Crystal  Symmetry  System  Theory  Remark  Result
ScAl  #221  B(i), P_B2H6 = P_H2 = 1 bar, solid solution only, compounds not considered  r2SCAN  not checked against measurements; beyond the dilute limit, so only a formal value  log10 of the solubility in B atoms per host atom (400 °C) -1.4; log10 of the solubility in B atoms per host atom (800 °C) 1.2
Ti2CN  #141  B(i), P_B2H6 = P_H2 = 1 bar, solid solution only, compounds not considered  r2SCAN+rVV10 on rescaled r2SCAN geometries  not checked against measurements  log10 of the solubility in B atoms per host atom (100 °C) -44.0; log10 of the solubility in B atoms per host atom (400 °C) -22.1; log10 of the solubility in B atoms per host atom (800 °C) -11.8